Compound & Case & Method & Remark & Result \\
\hline
amorphous HfO2 with 6.7 F per nm² & N atom (bonded to 2 C and Si, and to Hf of the surface) of intact adsorbed SiMe3(NMe2), coverage 0.84 per nm² & HSE06 ΔSCF on r2SCAN+rVV10 geometries & its lab check passed, but had no case like this; one small patch, and a learned potential made the glass; the surface is metastable, as it has a lower form & BE(N 1s) relative to E_vac of the surface prior to adsorption (single-line experimental calibration) 404.96 eV \\
Al segregated at the fcc Ir Σ5 (310)[001] symmetric tilt GB & substituting for Ir, 4.28 solute atoms per nm² & LAK + Landauer transport & the same calculation in r2SCAN missed its lab check on pure metals' clean boundaries; may not be converged & solute-induced increase in specific grain boundary resistance 0.314 fΩ m²; RA 1.13 fΩ m²; average reflection probability R 69.5 %; areal Landauer conductance 0.6135 ×10¹⁵ S/m² \\
La-doped wurtzite AlN with La on 8.33% of cation sites & stress-free, one quasi-random Al44La4N48 cell & GGA-PBEsol & - & clamped static relative permittivity perpendicular to the c axis 10.04; static dielectric constant along c at fixed strain 12.11 \\
AlCl₃ adsorbed on the clean α-MoO₃(010) surface & coverage 0.77 per nm², intact & rev-vdW-DF2//r2SCAN+rVV10 & not checked against measurements; counts from the monomer, though the vapour can be largely dimers & E_slab+ads − E_slab − E_ads,free -0.89 eV \\
Al-terminated RuAl(100) with subsurface interstitial N & the most weakly bound atom of an adsorbed layer of 5.6 N atoms/nm² (4 per cell), with the others left on the surface, most stable site up to 2.15 Å deep & RPBE on rescaled rev-vdW-DF2 geometries & the same calculation in rev-vdW-DF2 missed its lab check on pure metals; metastable, as a structure with another adatom moved lies lower & energy relative to the N adatom 1.52 eV \\
h-boron nitride & Al_{B} defect & r2SCAN+rVV10 & - & net atomic charge of Al from Bader analysis, defect charge state 0 2.52 e; net atomic charge of Al from Bader analysis, defect charge state -2 2.38 e \\
Hf adatom on a free-standing 1H-WS₂ monolayer with a nearest-neighbour S divacancy in the top layer & - & rev-vdW-DF2 on r2SCAN+rVV10 geometries & not checked against measurements; from below, a trap on the path costs more to leave & ΔE‡ for downward passage through the sheet, relative to the landing site on the upper face 4.53 eV; bottom-to-top penetration barrier (E_b) from the as-landed adsorbed state 0.95 eV \\
reaction Al(CH3CH(CH3)O)(C2H5)2* → Al(CH3CH(CH3)O)(C2H5)* + C2H5* on Al-terminated γ-TiAl(110) & - & optB88-vdW//rev-vdW-DF2 & this method puts whole depositions too far uphill & reaction energy with each species adsorbed separately -0.05 eV \\